Computed values

With r2SCAN+rVV10//rev-vdW-DF2, we obtain for H$_{2}$* → 2 H* on acac-precovered Ru(10$\bar{1}$5) (2.4 acac/nm²) (1.69 nm² cell, acac: acetylacetonate) (remark: not checked against measurements; it may split as it lands) a reaction energy (each species adsorbed separately) of -0.51 eV.
Calculations on (MeCp)ad + Oad → cyclo[C(CH$_{2}$)CHCHCHCH]ad + OHad on Ir(100) with rev-vdW-DF2 (remark: not checked against measurements) yield a reaction energy (each species adsorbed separately) of -0.47 eV.